{"formula": "La-Pd-Bi compound LaPdBi2", "sg": "P4/nmm, No. 129", "xc": "r2SCAN+rVV10", "magnetic moment [Bohr magnetons per atom]": 0.0}
{"formula": "SnP2O7", "sg": "R-3, No. 148", "xc": "hybrid DFT (HSE06)", "calculated band-gap energy [eV]": 6.3}